Calculations on a surface Rh atom (bonded to 9 Rh, and to O of the adsorbate; 0.1 Å above the adsorbate-free surface's top heavy atom) beside intact adsorbed acetic acid on clean Rh(111) (adsorbed at an areal density of 1.01/nm²) with PBEsol ΔSCF on r2SCAN+rVV10 geometries yield a Rh 3d5/2 core-electron binding energy (CEBE) from EF on a scale anchored to one measured line of 307.07 eV and a binding energy offset of the rhodium 3d5/2 photoemission peak from the substrate's own peak of -0.14 eV.